Calculated properties

formula	system	functional	remark	¹⁷O NMR quadrupolar coupling parameter C_Q [MHz]
Ga-Zn-O in the amorphous phase (Ga:Zn at. ratio 2:1)	O atom (bonded to 2 Ga and 1 Zn; 3.64 Å from the defect) at an O vacancy holding two H (charge 0; as two H on metals; the missing O was bonded to 2 Ga and 1 Zn; nearest metals Ga at 1.7 Å, Zn at 1.8 Å, Ga at 2.1 Å, Ga at 3.0 Å and Ga at 3.3 Å)	HSE06 on r²SCAN geometries	such values missed their lab check; a learned potential made the glass	5.17